Calculated properties

At the PBEsol+DMFT level, the (001) surface of InMnI3 (space group C2/m) (10.6 Å film) (remark: not the ground state) shows a calculated band gap of 3.50 eV. According to SevenNet-l3i5 (machine-learned potential), monoclinic ordered La₃As₁.₅Sb₀.₅Bi (space group C2/m) has a v_t (polycrystal) of 1.991 km/s and a Debye temperature derived from elastic moduli of 206.0 K. According to r2SCAN, a neutral Zr-on-Li antisite (site 2 of 2) in Rb2Li2ZrTe4 (space group C2) (36-atom cell) has a net spin magnetisation per cell of 1 Bohr magnetons and a maximum spin magnetic moment on a single atom of 0.227 Bohr magnetons. At the vdW-DF3-opt1 level, a (112̄0)-oriented trigonal BeCdHgS₃ surface (space group P3m1) (film thickness 7.8 Å) shows a calculated band gap of 1.55 eV. According to r2SCAN, neutral interstitial gallium in hexagonal Ga₃Sb₃Y₁₀ (space group P6̄2m) (periodic cell with 32 atoms) has an average DOS within approximately ±0.4 eV of the Fermi level of 0.695 states/eV per atom. At the r²SCAN+SOC level, a rhodium atom occupying a gallium lattice site (site 2 of 2) in hexagonal Ga₂S₃ (sublattice concentration 1/12) shows a ΔE_sub of 1.93 eV. At the r2SCAN level, orthorhombic As₃CuGe₂ (space group Imm2) shows a formation energy from the elements of -0.07 eV/atom. According to r2SCAN, the (110) surface of Ta2Ni3 (space group P4/nmm) (6.6 Å film) has a mean nearest-neighbour (NN) spacing of 2.491 Å, a film thickness measured between the outermost atomic centers of 4.428 Å and a shortest interatomic distance of 2.470 Å. At the BEEF-vdW level, monoclinic ReS₃SeSn (space group C2/m) shows a volume of 23.3 Å^3/atom. At the rVV10 level, monoclinic F₆FeY (space group C2/m) shows a volume of 13.6 Å^3/atom. According to AM05, the (010) surface of Ca3Pd2Sn3 (space group C2/m) (9.2 Å film) (remark: doubtful: it includes the strain energy of another functional's geometry) has a surface energy γ of 1.04 J/m². According to HSE06, a neutral gallium-site vacancy (site 2 of 3) in orthorhombic AlGa₅N₆ (space group Pmm2) (periodic cell with 48 atoms) has a calculated maximum bandgap in the neighbourhood of the Fermi energy of 1.228 eV, a calculated ε(lowest unoccupied) − ε(highest occupied) of 0.940 eV, a net spin magnetisation per cell of 3 Bohr magnetons and a maximum spin magnetic moment on a single atom of 0.599 Bohr magnetons. At the PBEsol level, a (112̄0)-oriented rhombohedral CGePb₂ surface (space group R3m) (film thickness 6.1 Å) shows a work function φ of 3.35 eV. At the PET-OMat-S (machine-learned potential) level, a neutral arsenic-site vacancy (site 6 of 6) in rhombohedral As₆Ga₄In₃P (space group R3m) (42-atom supercell, referenced to the pure elements) shows a defect formation enthalpy ΔH_f of 1.77 eV. According to TM, a (10-11) film of Co2PtNi2 (about 9 Å thick (on the ordered crystal's own axes)) has an average DOS within approximately ±0.2 eV of the Fermi level of 1.082 states/eV per atom, a spin polarization ratio near the Fermi energy of -67.86 % and a maximum spin magnetic moment on a single atom of 2.010 Bohr magnetons. At the HSE06 level, monoclinic ordered Pt₂AgSe₃.₇₅S₀.₂₅ (space group Pm) shows an average DOS within approximately ±0.4 eV of the Fermi level of 0.422 states/eV per atom.